First-principles data

RPBE on rescaled r2SCAN geometries gives Br trapped at a vacancy of W in tungsten mononitride (WN) (space group Pm-3m, No. 221) (V_W-trapped Br, 3 W/7 N coordination, host N relaxed away from lattice sites, V_W formation counted, referenced to Br2(g) and pure W) (remark: not checked against measurements) a heat of solution without zero-point correction of 5.01 eV and an impurity solution energy after r2SCAN zero-point correction of 5.04 eV.
r2SCAN+rVV10 on r2SCAN geometries predicts that an extra Mg atom in amorphous Ga2O3 (charge +2, Fermi level at mid-gap, mean over cells' lowest sites) (remark: not checked against measurements; a learned potential made the glass) has a solution energy relative to bulk Mg of -5.14 eV and an insertion energy relative to an isolated Mg atom of -6.95 eV.
r2SCAN on r2SCAN+rVV10 geometries gives one Cl2 molecule in a-TiSi2O6 (most stable location in one simulation box, center-to-nearest-atom distance in undisturbed glass: 3.06 Å, shortest contact: Cl···O 2.50 Å) (remark: not checked against measurements; a learned potential made the glass; for the intact gas, which may also react with the glass) a ΔE_sol (free gas → dissolved state, negative if exothermic) of 0.03 eV.
PBEsol on r2SCAN geometries predicts that the Be_C defect in molybdenum monocarbide (MoC) (space group P-6m2, No. 187) (chemical-potential range limited by precipitation of the pure elements or by vacancies forming spontaneously, without other compounds as competing phases) (remark: not checked against measurements) has a defect formation energy of dissolved Be, Mo-rich chemical potentials, bulk Be reference of 2.68 eV and a defect formation energy of dissolved Be, C-rich chemical potentials, bulk Be reference of 3.13 eV.